Calculated properties

wz-AlN:Mg,Ti with 16.7% Mg and 16.7% Ti as percentages of all cation sites, (0001) growth plane, +2% biaxial strain, disorder represented by a single quasi-random Al32Mg8Ti8N48 supercell by r2SCAN+rVV10 => mean Z*_⊥(Al), perpendicular to c 2.65 e, mean Z*_∥(Al), parallel to c 2.83 e, mean Z*_⊥(Mg), perpendicular to c 1.86 e, mean Z*_∥(Mg), parallel to c 2.10 e, mean Z*_⊥(Ti), perpendicular to c 3.42 e, mean Z*_∥(Ti), parallel to c 3.83 e